Task: estimate the DFT (PBEsol) result for Sc₄WRu₅ (P4/mmm).
Answer: density of states within about 0.2 eV of the Fermi energy 0.602 states/eV per atom, modulus of rigidity (Hill average) 77.58 GPa, E_VRH 203.0 GPa, elastic tensor component C11 306.1 GPa, elastic tensor component C12 121.9 GPa and elastic tensor component C13 109.8 GPa

Q: What does DFT-LDA give for TiAuAl (P63/mmc)?
A: The density of states within about 0.2 eV of the Fermi energy is 0.944 states/eV per atom.

Q: What does MS-PBEl give for the (101̄0) Ca₆NiSb₂ surface (P6̄2m) (7.1 Å thick film)?
A: The density of states within about 0.2 eV of the Fermi energy is 0.535 states/eV per atom.

Task: estimate the r2SCAN meta-GGA result for the (001) Fe₆CoPd₅ surface (Immm) (5.6 Å thick film).
Answer: density of states within about 0.2 eV of the Fermi energy 0.735 states/eV per atom, degree of spin polarisation around E_F -66.07 % and maximum atom-resolved spin moment 3.338 μB

Task: estimate the r2SCAN+rVV10 result for the (100) YCoGe₂ surface (Cmcm) (10.2 Å thick film).
Answer: density of states within about 0.2 eV of the Fermi energy 0.735 states/eV per atom

Q: What does HSE06 hybrid DFT give for the (001) surface of Pt3Si (Pnma) (13.8 Å film)?
A: The density of states within about 0.2 eV of the Fermi energy is 0.300 states/eV per atom.

Task: estimate the vdW-DF2 result for the (001) CrP₄ surface (C2/c) (7.9 Å thick film) (remark: doubtful).
Answer: density of states within about 0.2 eV of the Fermi energy 0.344 states/eV per atom, degree of spin polarisation around E_F 20.02 % and maximum atom-resolved spin moment 1.135 μB

Q: What does r2SCAN+SOC give for CaNiGa₂ (Cmcm)?
A: The density of states within about 0.2 eV of the Fermi energy is 0.438 states/eV per atom.

Task: estimate the WC result for IrPt₈ (I4/mmm).
Answer: density of states within about 0.2 eV of the Fermi energy 1.805 states/eV per atom

Q: What does DFT (PBEsol) give for the (112̄0) Hf₂GaC surface (P6₃/mmc) (6.5 Å thick film)?
A: The density of states within about 0.2 eV of the Fermi energy is 0.671 states/eV per atom.

Q: What does DFT (PBEsol) give for a (001) film of Ta₄Au (≈11-Å-thick layer, film plane {110} in the underlying cubic frame)?
A: The density of states within about 0.2 eV of the Fermi energy is 0.850 states/eV per atom.

Task: estimate the DFT-LDA result for the (110) surface of half-Heusler NiMnSb (F-43m) (10.3 Å film).
Answer: density of states within about 0.2 eV of the Fermi energy 0.381 states/eV per atom, degree of spin polarisation around E_F 46.43 % and maximum atom-resolved spin moment 3.907 μB

Q: What does r2SCAN+D3(BJ)-ATM give for the (100) Hf₂TiGa₂ surface (P4/mbm) (10.4 Å thick film)?
A: The density of states within about 0.2 eV of the Fermi energy is 0.589 states/eV per atom, the degree of spin polarisation around E_F is 17.24 % and the maximum atom-resolved spin moment is 1.270 μB.

Q: What does DFT (PBEsol) give for LaY₃Ag₂ (P4/mmm)?
A: The density of states within about 0.2 eV of the Fermi energy is 1.141 states/eV per atom.

Task: estimate the DFT-LDA result for the (110) Heusler MgNi₂In surface (Fm3̄m) (4.3 Å thick film).
Answer: density of states within about 0.2 eV of the Fermi energy 0.590 states/eV per atom

Q: What does HSE06 hybrid DFT give for the (010) CaNi₂In₂ surface (C2/m) (6.0 Å thick film)?
A: The density of states within about 0.2 eV of the Fermi energy is 0.443 states/eV per atom.

Q: What does DFT (PBEsol) give for the (11-20) surface of SrInAlGe2 (P3m1) (6.5 Å film)?
A: The density of states within about 0.2 eV of the Fermi energy is 0.291 states/eV per atom.

Task: estimate the HSE12 result for a sheet of 1T-Ta2CS2 (P-3m1) (1 layer).
Answer: density of states within about 0.2 eV of the Fermi energy 0.191 states/eV per atom

Q: What does DFT-LDA give for the (110) Pd₈AgGa₂ surface (C2/m) (11.4 Å thick film)?
A: The density of states within about 0.2 eV of the Fermi energy is 0.508 states/eV per atom.

Task: estimate the v2-sregTM result for a (11-20) film of CaLaPd₄Ga₂ (thickness ≈ 9 Å).
Answer: density of states within about 0.2 eV of the Fermi energy 0.568 states/eV per atom

Task: estimate the r2SCAN meta-GGA result for the (101̄0) AgAl₅ surface (P3̄m1) (7.4 Å thick film) (remark: doubtful).
Answer: density of states within about 0.2 eV of the Fermi energy 0.341 states/eV per atom

Q: What does N12 give for the (100) Ti₃MoIr₂ surface (Cmmm) (10.9 Å thick film)?
A: The density of states within about 0.2 eV of the Fermi energy is 0.786 states/eV per atom.

Task: estimate the rev-vdW-DF2 result for the (100) YRh₂Zn₂ surface (P4/mbm) (7.2 Å thick film).
Answer: density of states within about 0.2 eV of the Fermi energy 0.506 states/eV per atom

Q: What does DFT-LDA give for Ni₅GeAs₂ (Immm)?
A: The density of states within about 0.2 eV of the Fermi energy is 0.697 states/eV per atom.